Calculated properties

Compound; Symmetry; Case; Functional; Remark; Result; measured
PbTe2; Pa-3; -; SG4; -; "shear modulus (Hill average) 3.09 GPa; Young's modulus (Hill average) 8.99 GPa; elastic constant C11 40.57 GPa; elastic constant C12 29.38 GPa; elastic constant C44 2.03 GPa; Poisson's ratio (Hill average) 0.455"; -
rock-salt CaO; Fm-3m; -; r2SCAN; -; "shear modulus (Hill average) 82.12 GPa; Young's modulus (Hill average) 199.7 GPa; elastic constant C11 234.6 GPa; elastic constant C12 58.40 GPa; elastic constant C44 78.35 GPa"; shear modulus = 76.1 GPa (lime, polycrystal, 298 K, 98% dense, ultrasonic interferometry), Young's modulus = 200 GPa (ceramic), C11 = 226 GPa, C12 = 62 GPa (200 K), C44 = 81 GPa (NaCl type, single crystal, 298 K, adiabatic)
CrMoSi3C5; R3m; -; SevenNet-l3i5 (machine-learned potential); -; "shear modulus (Hill average) 65.16 GPa; Young's modulus (Hill average) 179.3 GPa; elastic constant C11 358.3 GPa; elastic constant C12 166.7 GPa; elastic constant C13 184.7 GPa; elastic constant C33 388.8 GPa"; -
Cu3Au-type Pd3Sn; -; -; PBEsol; -; "shear modulus (Hill average) 67.12 GPa; Young's modulus (Hill average) 179.0 GPa; elastic constant C11 245.5 GPa; elastic constant C12 145.6 GPa; elastic constant C44 81.78 GPa; Poisson's ratio (Hill average) 0.333"; -
CaMgSb2; I4/mmm; -; r2SCAN; -; "shear modulus (Hill average) 27.50 GPa; Young's modulus (Hill average) 67.07 GPa; elastic constant C11 92.04 GPa; elastic constant C12 29.72 GPa; elastic constant C13 14.15 GPa; elastic constant C33 66.61 GPa"; -
WPtNi6; P4/mmm; -; EAM (force field); -; "shear modulus (Hill average) 55.56 GPa; Young's modulus (Hill average) 153.3 GPa; elastic constant C11 224.5 GPa; elastic constant C12 204.2 GPa; elastic constant C13 201.8 GPa; elastic constant C33 254.0 GPa"; -
Pt2Ir3Al5; P4/mmm; -; MACE-MPA-0 (machine-learned potential); -; "shear modulus (Hill average) 85.72 GPa; Young's modulus (Hill average) 230.0 GPa; elastic constant C11 400.7 GPa; elastic constant C12 130.2 GPa; elastic constant C13 204.2 GPa; elastic constant C33 301.0 GPa"; -
InAl4N4As; I-4; -; PET-OMAD-S+D3(BJ) (machine-learned potential); -; "shear modulus (Hill average) 71.35 GPa; Young's modulus (Hill average) 185.4 GPa; elastic constant C11 221.7 GPa; elastic constant C12 106.8 GPa; elastic constant C13 126.8 GPa; elastic constant C33 226.7 GPa"; -
CrN2; P63/mmc; -; PET-OMat-S (machine-learned potential); -; "shear modulus (Hill average) 240.0 GPa; Young's modulus (Hill average) 583.2 GPa; elastic constant C11 557.8 GPa; elastic constant C12 193.3 GPa; elastic constant C13 152.7 GPa; elastic constant C33 1050 GPa"; -
Cd5MgSe4Te2; P3m1; -; PBEsol; -; "shear modulus (Hill average) 14.25 GPa; Young's modulus (Hill average) 38.81 GPa; elastic constant C11 67.10 GPa; elastic constant C12 39.51 GPa; elastic constant C13 33.69 GPa"; -
Mn3Fe2Co2; Fmmm; -; PET-OMat-S (machine-learned potential); -; "shear modulus (Hill average) 65.71 GPa; Young's modulus (Hill average) 175.6 GPa; Poisson's ratio (Hill average) 0.336; longitudinal speed of sound in a polycrystal 5.667 km/s; transverse speed of sound in a polycrystal 2.814 km/s; elastic Debye temperature 419.3 K"; -
CsAgBr2Cl; I4/mmm; -; PBEsol; -; "shear modulus (Hill average) 12.51 GPa; Young's modulus (Hill average) 33.22 GPa; elastic constant C11 49.62 GPa; elastic constant C12 36.81 GPa; elastic constant C13 17.64 GPa; elastic constant C33 49.45 GPa"; -
RuNi12Ga3; P4/mmm; -; MACE-MPA-0 (machine-learned potential); -; "shear modulus (Hill average) 82.93 GPa; Young's modulus (Hill average) 216.3 GPa; elastic constant C11 254.2 GPa; elastic constant C12 149.5 GPa; elastic constant C13 151.7 GPa; elastic constant C33 245.6 GPa"; -
UOS; P4/nmm; -; PET-OMat-S (machine-learned potential); -; "shear modulus (Hill average) 60.19 GPa; Young's modulus (Hill average) 154.3 GPa; elastic constant C11 208.4 GPa; elastic constant C12 80.51 GPa; elastic constant C13 82.85 GPa; elastic constant C33 159.0 GPa"; -
Ag3BiO4; Aem2; -; MACE-MPA-0 (machine-learned potential); doubtful; "shear modulus (Hill average) 14.07 GPa; Young's modulus (Hill average) 38.37 GPa; highest zone-centre vibration of the computed cell 440.0 cm⁻¹; energy relative to the I-42m order -55.80 meV/atom; Poisson's ratio (Hill average) 0.364; longitudinal speed of sound in a polycrystal 2.854 km/s"; -
Ge2Zn2STe3; P4/mmm; -; SevenNet-0 (machine-learned potential); -; "shear modulus (Hill average) 26.27 GPa; Young's modulus (Hill average) 66.67 GPa; elastic constant C11 85.75 GPa; elastic constant C12 44.00 GPa; elastic constant C13 19.58 GPa; elastic constant C33 95.63 GPa"; -
NiCuZn2Se4; I-42m; -; PET-OMat-S (machine-learned potential); -; "shear modulus (Hill average) 16.21 GPa; Young's modulus (Hill average) 44.61 GPa; elastic constant C11 74.40 GPa; elastic constant C12 52.59 GPa; elastic constant C13 53.29 GPa; elastic constant C33 71.93 GPa"; -
TaNb2Mo8; C2/m; -; SevenNet-l3i5 (machine-learned potential); -; "shear modulus (Hill average) 47.05 GPa; Young's modulus (Hill average) 132.5 GPa; Poisson's ratio (Hill average) 0.408; longitudinal speed of sound in a polycrystal 5.401 km/s; transverse speed of sound in a polycrystal 2.126 km/s; elastic Debye temperature 282.0 K"; -
Hf4CoNi3Si4; Pm; -; MACE-MPA-0 (machine-learned potential); -; "shear modulus (Hill average) 81.50 GPa; Young's modulus (Hill average) 210.2 GPa; Poisson's ratio (Hill average) 0.289; longitudinal speed of sound in a polycrystal 5.244 km/s; transverse speed of sound in a polycrystal 2.855 km/s; elastic Debye temperature 387.1 K"; -
Hf3V3GeSi2; P-62m; -; PET-OMat-S (machine-learned potential); -; "shear modulus (Hill average) 78.23 GPa; Young's modulus (Hill average) 202.1 GPa; elastic constant C11 252.7 GPa; elastic constant C12 111.0 GPa; elastic constant C13 127.8 GPa; elastic constant C33 219.2 GPa"; -
Ti4Fe; I4/m; -; EAM (force field); -; "shear modulus (Hill average) 27.19 GPa; Young's modulus (Hill average) 75.75 GPa; elastic constant C11 172.7 GPa; elastic constant C12 63.30 GPa; elastic constant C13 115.0 GPa; elastic constant C33 132.7 GPa"; -
NaBiSTe; R3m; -; PBEsol; -; "shear modulus (Hill average) 19.86 GPa; Young's modulus (Hill average) 50.09 GPa; elastic constant C11 73.22 GPa; elastic constant C12 23.22 GPa; elastic constant C13 21.26 GPa"; -
MgZn5Se2Te4; P3m1; with the lattice vectors of MgCd5Se2Te4; PBEsol; -; "shear modulus (Hill average) 17.11 GPa; Young's modulus (Hill average) 40.39 GPa; elastic constant C11 42.63 GPa; elastic constant C12 11.62 GPa; elastic constant C13 6.45 GPa"; -
Ti4GaSn; P-6m2; -; PET-MAD-S 1.6 (machine-learned potential); -; "shear modulus (Hill average) 59.10 GPa; Young's modulus (Hill average) 151.5 GPa; elastic constant C11 210.6 GPa; elastic constant C12 107.5 GPa; elastic constant C13 45.35 GPa; elastic constant C33 226.4 GPa"; -